hafnium tin oxide (HfSnO₄) (Cmmm), 2.5 GPa by sX-LDA -> computed minimum direct band gap 4.401 eV
La₂Ir₂Ni intermetallic (Immm), biaxial ε_∥ = +3%, (001) plane by DFT (LDA) -> density of states N(E) averaged over approximately E_F ± 0.2 eV 0.525 states/eV per atom
SrCaSc₂As₂O₂ (Pm) by DFT (r2SCAN) -> computed minimum direct band gap 0.334 eV
rubidium calcium magnesium fluoride (Rb₂CaMgF₆) (Fm3̄m) by r2SCAN+D3(BJ) -> volume per atom 15.1 Å³/atom